First-principles data

Q: What does r²SCAN give for tetragonal intermetallic Ti2Ta2In in I4/mmm, No. 139?
A: The electron-phonon interaction constant λel-ph is 0.53, the proportion of the total e-ph coupling strength λ carried by the three lowest-lying branches is 32 %, the superconducting Tc is 1.5 K, the Tc^aniso is 1.7 K, the Tc (McMillan) is 1.6 K and the critical temperature Tc estimated with the Allen–Dynes equation is 1.7 K.

Experimentally, Ta5Ge3 (I4/mcm) has a resistivity of 159.9 μΩ cm (α, 298 K).
Q: What does r²SCAN give for tetragonal tantalum germanide (Ta5Ge3) in I4/mcm, No. 140?
A: The ρ(300 K) is 33.0 μΩ·cm.

Q: What does r²SCAN give for orthorhombic copper cadmium vanadium oxide (CuCdVO4) in Cmcm, No. 63?
A: The peak center of the strongest Raman line is 822 cm-1, the area percentage of the strongest Raman peak is 59, the differential Raman cross section per unit volume of the strongest line is 8200 ×10⁻⁹ per cm per sr, the sum of the scattering efficiencies of all Raman lines is 14000 ×10⁻⁹ per cm per sr and the ⟨ε∞⟩ is 5.83.

Q: What does r²SCAN give for trigonal La6Al2SiS14 in P3, No. 143?
A: The maximum longitudinal piezoelectric stress coefficient is 0.45 C/m2, the maximum longitudinal piezoelectric strain constant is 12.8 pC/N, the largest shear piezoelectric modulus d is 16.0 pC/N, the magnitude of the piezoelectric charge constant under hydrostatic pressure is 0.0 pC/N, the max. longitudinal piezo voltage constant g is 75.3 mV m/N and the maximum piezoelectric coupling k² for the thickness mode is 1.6 %.